Computed values

Task: estimate the r²SCAN with a full core hole result for the mean spectrum of 8 random O atoms in amorphous phase of In-Ga-Zn-O with 1:3:6 cation stoichiometry (quenched structure 4, no defects, broadening of 1 eV, energy axis shifted so the ZnO peak matches experiment) (remark: such values missed their lab check; a learned potential made the glass).
Answer: O K-edge XANES onset energy at σ = 0.25 Mb 532.19 eV, center of gravity of the O K-edge absorption from 528 to 548 eV 538.58 eV and energy of the absorption maximum in the single-peaked O K-edge spectrum 535.4 eV

Q: What does r²SCAN with a full core hole give for an O atom (neighbours Ga at 1.80 Å (which has 4 O), Ga at 1.85 Å (4 O), In at 2.24 Å (6 O)) in a-InGaZnO4 cooled at a rate of 270 × 10¹² K/s (quenched structure 2, no defects, broadening of 1 eV, energy axis shifted so the ZnO peak matches experiment) (remark: such values missed their lab check; a learned potential made the glass)?
A: The O K-edge XANES onset energy at σ = 0.25 Mb is 532.47 eV, the center of gravity of the O K-edge absorption from 528 to 548 eV is 538.55 eV, the O K-edge XANES peak energy (peak 1 of 2) is 534.7 eV and the absorption peak position E_peak at the O K edge (peak 2 of 2) is 541.0 eV.

Q: What does r²SCAN with half a core hole give for an O atom (neighbours Ga at 1.85 Å (which has 4 O), Ga at 1.87 Å (4 O), Zn at 2.14 Å (3 O), Zn at 2.31 Å (4 O); 2.53 Å from the defect) at an O vacancy (charge 0; the missing O was bonded to 1 Ga and 3 Zn; nearest metals Zn at 1.4 Å, Ga at 1.6 Å, Zn at 2.0 Å, Zn at 2.0 Å and Ga at 3.1 Å) in amorphous phase of In-Ga-Zn-O with 1:3:2 cation stoichiometry (broadened by 1 eV, energy scale aligned to the experimental peak of ZnO) (remark: such values missed their lab check; a learned potential made the glass)?
A: The O K-edge XANES onset energy at σ = 0.25 Mb is 532.80 eV, the center of gravity of the O K-edge absorption from 528 to 548 eV is 538.78 eV, the O K-edge XANES peak energy (peak 1 of 2) is 535.8 eV and the absorption peak position E_peak at the O K edge (peak 2 of 2) is 546.6 eV.

Q: What does r²SCAN with half a core hole give for an O atom (neighbours In at 2.07 Å (which has 5 O), In at 2.12 Å (5 O), In at 2.16 Å (5 O); 2.6 Å from the defect) at an O vacancy (charge +2; the missing O was bonded to 3 In and 1 Zn; nearest metals Zn at 2.3 Å, In at 2.3 Å, In at 2.4 Å, In at 2.7 Å and Zn at 3.1 Å) in amorphous phase of In-Ga-Zn-O with 10:1:1 cation stoichiometry (broadened by 1 eV, energy scale aligned to the experimental peak of ZnO) (remark: such values missed their lab check; a learned potential made the glass)?
A: The O K-edge XANES onset energy at σ = 0.25 Mb is 530.40 eV, the center of gravity of the O K-edge absorption from 528 to 548 eV is 538.42 eV, the O K-edge XANES peak energy (peak 1 of 2) is 532.4 eV and the absorption peak position E_peak at the O K edge (peak 2 of 2) is 541.7 eV.

Task: estimate the r²SCAN with half a core hole result for an O atom (neighbours Zn at 1.94 Å (which has 4 O), In at 2.09 Å (6 O), In at 2.15 Å (6 O), Zn at 2.17 Å (5 O)) in amorphous In-Ga-Zn oxide (In:Ga:Zn = 4:2:3) (defect-free, quenched sample 2, 1 eV broadening, energy scale calibrated to ZnO's measured peak) (remark: such values missed their lab check; a learned potential made the glass).
Answer: O K-edge XANES onset energy at σ = 0.25 Mb 531.62 eV, center of gravity of the O K-edge absorption from 528 to 548 eV 538.69 eV, O K-edge XANES peak energy (peak 1 of 3) 533.7 eV, absorption peak position E_peak at the O K edge (peak 2 of 3) 538.1 eV and oxygen K-edge NEXAFS peak position (3rd peak out of 3) 540.2 eV

Q: What does LAK with a full core hole on r²SCAN geometries give for an O atom (neighbours Ga at 1.88 Å (which has 4 O), Zn at 2.07 Å (4 O), In at 2.25 Å (6 O), In at 2.37 Å (5 O); 2.31 Å from the defect) at an O vacancy (charge +2; the missing O was bonded to 2 In and 1 Zn; nearest metals In at 2.1 Å, In at 2.4 Å, Zn at 2.7 Å, Ga at 3.1 Å and Zn at 3.4 Å) in amorphous In-Ga-Zn oxide (In:Ga:Zn = 2:1:2) (1 eV broadening, energy scale calibrated to ZnO's measured peak) (remark: such values missed their lab check; a learned potential made the glass)?
A: The O K-edge XANES onset energy at σ = 0.25 Mb is 531.41 eV, the center of gravity of the O K-edge absorption from 528 to 548 eV is 538.09 eV, the O K-edge XANES peak energy (peak 1 of 4) is 534.3 eV, the absorption peak position E_peak at the O K edge (peak 2 of 4) is 537.5 eV, the oxygen K-edge NEXAFS peak position (3rd peak out of 4) is 542.6 eV and the energy of the 4th of 4 peaks in the oxygen K-edge X-ray absorption spectrum is 546.0 eV.

Task: estimate the r²SCAN with half a core hole result for an O atom (neighbours Zn at 1.94 Å (which has 4 O), Ga at 1.98 Å (5 O), Ga at 2.00 Å (5 O), In at 2.36 Å (6 O)) in amorphous phase of In-Ga-Zn-O with 2:2:1 cation stoichiometry (quenched structure 4, no defects, broadening of 1 eV, energy axis shifted so the ZnO peak matches experiment) (remark: such values missed their lab check; a learned potential made the glass).
Answer: O K-edge XANES onset energy at σ = 0.25 Mb 532.89 eV, center of gravity of the O K-edge absorption from 528 to 548 eV 538.77 eV, O K-edge XANES peak energy (peak 1 of 2) 535.3 eV and absorption peak position E_peak at the O K edge (peak 2 of 2) 536.6 eV

Q: What does r²SCAN with half a core hole give for an O atom (neighbours Ga at 1.84 Å (which has 4 O), Ga at 1.92 Å (4 O), In at 2.09 Å (5 O); 2.4 Å from the defect) at an O vacancy (charge +2; the missing O was bonded to 2 In and 1 Ga; nearest metals In at 2.2 Å, In at 2.2 Å, Ga at 2.3 Å, Ga at 3.5 Å and Ga at 3.5 Å) in amorphous In-Ga oxide (In:Ga = 1:1) (1 eV broadening, energy scale calibrated to ZnO's measured peak) (remark: such values missed their lab check; a learned potential made the glass)?
A: The O K-edge XANES onset energy at σ = 0.25 Mb is 531.65 eV, the center of gravity of the O K-edge absorption from 528 to 548 eV is 538.82 eV, the O K-edge XANES peak energy (peak 1 of 3) is 535.5 eV, the absorption peak position E_peak at the O K edge (peak 2 of 3) is 538.3 eV and the oxygen K-edge NEXAFS peak position (3rd peak out of 3) is 539.8 eV.

Q: What does r²SCAN with half a core hole give for an O atom (neighbours In at 2.04 Å (which has 5 O), In at 2.08 Å (5 O), In at 2.11 Å (5 O)) in amorphous phase of In-Ga-Zn-O with 4:1:1 cation stoichiometry (quenched structure 2, no defects, broadening of 1 eV, energy axis shifted so the ZnO peak matches experiment) (remark: such values missed their lab check; a learned potential made the glass)?
A: The O K-edge XANES onset energy at σ = 0.25 Mb is 531.40 eV, the center of gravity of the O K-edge absorption from 528 to 548 eV is 538.55 eV, the O K-edge XANES peak energy (peak 1 of 4) is 533.2 eV, the absorption peak position E_peak at the O K edge (peak 2 of 4) is 536.9 eV, the oxygen K-edge NEXAFS peak position (3rd peak out of 4) is 540.8 eV and the energy of the 4th of 4 peaks in the oxygen K-edge X-ray absorption spectrum is 544.1 eV.

Q: What does r²SCAN with a full core hole give for an O atom (neighbours In at 2.07 Å (which has 5 O), In at 2.12 Å (6 O), In at 2.15 Å (6 O)) in amorphous phase of In-Ga-Zn-O with 2:1:1 cation stoichiometry (quenched structure 1, no defects, broadening of 1 eV, energy axis shifted so the ZnO peak matches experiment) (remark: such values missed their lab check; a learned potential made the glass)?
A: The O K-edge XANES onset energy at σ = 0.25 Mb is 530.86 eV, the center of gravity of the O K-edge absorption from 528 to 548 eV is 538.38 eV, the O K-edge XANES peak energy (peak 1 of 5) is 533.0 eV, the absorption peak position E_peak at the O K edge (peak 2 of 5) is 535.4 eV, the oxygen K-edge NEXAFS peak position (3rd peak out of 5) is 539.6 eV and the energy of the 4th of 5 peaks in the oxygen K-edge X-ray absorption spectrum is 543.1 eV.

Q: What does r²SCAN with a full core hole give for an O atom (neighbours Ga at 1.89 Å (which has 4 O), Zn at 1.97 Å (4 O), Zn at 2.06 Å (4 O), In at 2.15 Å (5 O)) in amorphous phase of In-Ga-Zn-O with 1:2:1 cation stoichiometry (quenched structure 2, no defects, broadening of 1 eV, energy axis shifted so the ZnO peak matches experiment) (remark: such values missed their lab check; a learned potential made the glass)?
A: The O K-edge XANES onset energy at σ = 0.25 Mb is 532.45 eV, the center of gravity of the O K-edge absorption from 528 to 548 eV is 538.48 eV, the O K-edge XANES peak energy (peak 1 of 2) is 534.4 eV and the absorption peak position E_peak at the O K edge (peak 2 of 2) is 537.8 eV.

Task: estimate the r²SCAN with half a core hole result for an O atom (neighbours Zn at 1.91 Å (which has 4 O), Zn at 1.93 Å (3 O), In at 2.19 Å (5 O), In at 2.41 Å (6 O); 3.43 Å from the defect) at an O vacancy (charge +2; the missing O was bonded to 2 In and 1 Zn; nearest metals In at 2.0 Å, In at 2.1 Å, Zn at 2.8 Å, Zn at 3.3 Å and Zn at 3.5 Å) in a-In-Zn-O (cation ratio In:Zn = 1:1) (broadened by 1 eV, energy scale aligned to the experimental peak of ZnO) (remark: such values missed their lab check; a learned potential made the glass).
Answer: O K-edge XANES onset energy at σ = 0.25 Mb 531.36 eV, center of gravity of the O K-edge absorption from 528 to 548 eV 538.41 eV, O K-edge XANES peak energy (peak 1 of 3) 533.9 eV, absorption peak position E_peak at the O K edge (peak 2 of 3) 536.9 eV and oxygen K-edge NEXAFS peak position (3rd peak out of 3) 539.4 eV

Q: What does r²SCAN with a full core hole give for an O atom (of a hydroxyl; neighbours Ga at 1.90 Å (which has 4 O), Ga at 2.15 Å (5 O); H at 0.970 Å; 0.97 Å from the defect) at interstitial H (charge +1; as a hydroxyl; nearest metals Ga at 2.4 Å, Ga at 2.6 Å, Ga at 2.6 Å, Ga at 3.1 Å and Ga at 3.4 Å) in non-crystalline Ga2O3 (broadened by 1 eV, energy scale aligned to the experimental peak of ZnO) (remark: such values missed their lab check; a learned potential made the glass; includes a lasting rearrangement of the glass)?
A: The O K-edge XANES onset energy at σ = 0.25 Mb is 534.24 eV, the center of gravity of the O K-edge absorption from 528 to 548 eV is 539.44 eV, the O K-edge XANES peak energy (peak 1 of 2) is 536.3 eV and the absorption peak position E_peak at the O K edge (peak 2 of 2) is 540.7 eV.

Q: What does LAK with a full core hole on r²SCAN geometries give for an O atom (neighbours In at 2.16 Å (which has 6 O), In at 2.16 Å (6 O), In at 2.18 Å (5 O), In at 2.32 Å (6 O)) in a-In-Zn-O (cation ratio In:Zn = 1:3) (quenched structure 1, no defects, broadening of 1 eV, energy axis shifted so the ZnO peak matches experiment) (remark: such values missed their lab check; a learned potential made the glass)?
A: The O K-edge XANES onset energy at σ = 0.25 Mb is 531.59 eV, the center of gravity of the O K-edge absorption from 528 to 548 eV is 538.24 eV, the O K-edge XANES peak energy (peak 1 of 3) is 534.2 eV, the absorption peak position E_peak at the O K edge (peak 2 of 3) is 537.5 eV and the oxygen K-edge NEXAFS peak position (3rd peak out of 3) is 545.1 eV.

Task: estimate the r²SCAN with a full core hole result for a hydroxyl's O at interstitial H (charge +1) in amorphous phase of In-Ga-Zn-O with 1:1:2 cation stoichiometry (remark: such values missed their lab check; a learned potential made the glass; some sites include a lasting rearrangement of the glass).
Answer: mean O K-edge leading-edge position at 0.25 Mb for the 3 sites with 1 In and 2 Zn in the first coordination shell (1 eV broadening, calibrated to the experimental ZnO peak position) 533.68 eV, O K-edge NEXAFS centroid position (528 to 548 eV, broadened by 1 eV, energy axis calibrated on the experimental ZnO peak, mean of 16 absorbing sites) 539.32 eV, center of gravity of the O K-edge absorption spectrum between 528 and 548 eV (broadened by 1 eV, calibrated against the measured peak of ZnO, lowest of 16 sites) 539.04 eV, O K-edge absorption centroid (528–548 eV, 1 eV broadening, calibrated to the measured ZnO peak, maximum over 16 sites) 539.70 eV, 1σ(E_centroid) for O K-edge XAS over 16 sites 0.20 eV and E_centroid (O K-edge XAS, 528–548 eV, 1 eV broadening, calibrated to expt. ZnO peak, avg. of the 3 sites bonded to 1 Ga + 1 Zn) 539.39 eV

Q: What does r²SCAN with a full core hole give for an O atom (neighbours Ga at 1.83 Å (which has 4 O), In at 2.07 Å (5 O), In at 2.19 Å (6 O)) in amorphous In-Ga-Zn oxide (In:Ga:Zn = 5:1:6) (defect-free, quenched sample 2, 1 eV broadening, energy scale calibrated to ZnO's measured peak) (remark: such values missed their lab check; a learned potential made the glass)?
A: The O K-edge XANES onset energy at σ = 0.25 Mb is 531.85 eV, the center of gravity of the O K-edge absorption from 528 to 548 eV is 538.31 eV, the O K-edge XANES peak energy (peak 1 of 2) is 533.7 eV and the absorption peak position E_peak at the O K edge (peak 2 of 2) is 537.1 eV.

Q: What does LAK with a full core hole on r²SCAN geometries give for an O atom (neighbours In at 2.03 Å (which has 6 O), In at 2.08 Å (6 O), Zn at 2.11 Å (5 O), In at 2.27 Å (6 O)) in amorphous phase of In-Ga-Zn-O with 5:1:3 cation stoichiometry (quenched structure 2, no defects, broadening of 1 eV, energy axis shifted so the ZnO peak matches experiment) (remark: such values missed their lab check; a learned potential made the glass)?
A: The O K-edge XANES onset energy at σ = 0.25 Mb is 531.50 eV, the center of gravity of the O K-edge absorption from 528 to 548 eV is 538.50 eV, the O K-edge XANES peak energy (peak 1 of 4) is 533.2 eV, the absorption peak position E_peak at the O K edge (peak 2 of 4) is 535.8 eV, the oxygen K-edge NEXAFS peak position (3rd peak out of 4) is 539.6 eV and the energy of the 4th of 4 peaks in the oxygen K-edge X-ray absorption spectrum is 542.4 eV.